- Si: the Si(001) surface with 1 N and 3 O added, structure f14380: PBEsol energy relative to the starting structure -0.58 eV
- GaN: GaN with 1 F, 1 O and 2 H added, and 1 Ga and 1 N removed, in charge state −1, structure 80e9b8: r2SCAN energy relative to the starting structure -7.21 eV
- Al2O3: the α-Al2O3(0001) surface with 2 Cl and 2 H added, structure 41ea66: r2SCAN energy relative to the starting structure -2.17 eV
- HfO2: the (−111) surface of monoclinic HfO2 with 1 C, 1 O and 2 H added, structure 2343cc: PBEsol energy relative to the starting structure -1.17 eV
- SiC: 4H-SiC with 3 C, 1 P and 1 H added, and 1 Si removed, in charge state +1, structure 65bd09: PBEsol energy relative to the starting structure 0.05 eV